DFT (PBEsol) run on Zr3AlC2 MAX phase, Au(Zr) (6-fold site), 1 out of 24 finished: energy of substitution = 6.51 eV